Simulation summary

formula  symmetry  case  functional  formation energy E_f [eV]
TiVC2  R-3m, #166  neutral C_{i}, pure-element reservoirs, 28-atom supercell  r2SCAN  3.3